CO* → C* + O* on mixed Co/Si-terminated CoSi(100) with 3.4 CO/nm² preadsorbed (simulation cell of 1.17 nm² in the surface plane) was studied in optB88-vdW//rev-vdW-DF2 (remark: the same calculation in rev-vdW-DF2 missed its lab check on clean surfaces' barriers; the surface itself rearranges), where its reverse activation barrier from the separately adsorbed products equals 1.41 eV.

Within RPBE//rev-vdW-DF2, the elementary reaction SiH$_2$Cl$_2$* → SiHCl$_2$* + H* on the Si-terminated (111) surface of C54-phase TiSi$_2$ at a preadsorbed I coverage of 5.9 nm⁻² (simulation cell of 1.36 nm² in the surface plane) (remark: the surface itself rearranges; an adsorbed state may be short-lived; the layer has a lower arrangement that the search missed; counts from the reactant's rearranged layer; the top may be too high, as its layer is in a higher form than the reactant's) is found to have a reverse activation barrier from the separately adsorbed products of 0.37 eV.

the cleavage of Si$_3$H$_8$* into SiH$_3$SiHSiH$_3$* and H* on the (111) face of Ni/Si-terminated NiSi predosed with 1.9 acac per square nanometre (1.54 nm² cell, acac: acetylacetonate) was studied in optB88-vdW//rev-vdW-DF2 (remark: the same calculation in rev-vdW-DF2 missed its lab check on clean surfaces' barriers), where its reverse activation barrier from the separately adsorbed products equals 1.12 eV.

the reaction Me-amd* → CH3NC(CH3)NCH2* + H* on Ru(10-15) precovered with 23.6 B per nm² (1.35 nm² cell, Me-amd: N,N'-dimethylacetamidinate) was studied in r2SCAN+rVV10//rev-vdW-DF2 (remark: the same calculation in rev-vdW-DF2 missed its lab check on clean surfaces' barriers; the surface itself rearranges; the barrier may be far too high, as the path may not begin at the reactant's lowest pose; the search may have missed a lower arrangement of the layer; the barrier may be too low, as DFT didn't follow the whole path), where its reverse activation barrier from the separately adsorbed products equals 2.11 eV.

the reaction Si2H6* → 2 SiH3* on Mo(321) precovered with 7.2 Cl per nm² (1.11 nm² cell) was studied in rev-vdW-DF2 (remark: this method missed its lab check on clean surfaces' barriers; the layer rearranges into a higher form than its reference, and a lower one may exist; only an estimate, as no saddle converged), where its reverse activation barrier from the separately adsorbed products equals 3.01 eV and its E$_a$,app (from the gas-phase reactant) equals -0.70 eV.

Within rev-vdW-DF2, the decomposition of surface-bound HCOOH to surface-bound COOH and H on Rh(211) with 9.4 coadsorbed CO per nm² (simulation cell of 1.07 nm² in the surface plane) (remark: this method missed its lab check on clean surfaces' barriers; the layer rearranges into a higher form than its reference, and a lower one may exist; the barrier may be too high, as the path starts above the reactants' lowest state) is found to have a reverse activation barrier from the separately adsorbed products of 0.84 eV.

the splitting of surface-bound Si$_3$H$_8$ into adsorbed SiH$_3$SiHSiH$_3$ and one hydrogen adatom on the silicon-terminated (10$\bar{1}$2) face of NbSi$_2$ precovered with 9.1 chlorine atoms per square nanometer (simulation cell of 1.53 nm² in the surface plane) was studied in RPBE//rev-vdW-DF2 (remark: the surface itself rearranges; the layer rearranges into a lower form than its reference; the layer rearranges into a higher form than its reference, and a lower one may exist; the layer has a lower arrangement that the search missed; the barrier may be too high, as the path starts above the reactants' lowest state; the search may have missed a lower arrangement of the layer; may include a further rebuilding of the surface), where its reverse activation barrier from the separately adsorbed products equals 1.98 eV.